An In atom (bonded to 5 O; 2.12 Å from the defect) at an O vacancy holding one H (charge +1; as H on metal; the missing O was bonded to 3 In and 1 Ga; nearest metals In at 1.9 Å, In at 2.1 Å, Ga at 2.4 Å, In at 2.4 Å and Ga at 3.3 Å) in non-crystalline InGaZnO4 was studied in r2SCAN meta-GGA (remark: not checked against measurements; a learned potential made the glass; includes a lasting rearrangement of the glass; without the cell's charged background, about 0.2 eV higher per unit of positive charge; with the core hole its sign may differ), where its initial-state contribution to the In 1s binding energy shift from the average over In atoms in the defect-free film equals 0.42 eV and its initial-state In 1s core-level shift (CLS) from the same atom's binding energy in the pristine structure equals 0.32 eV.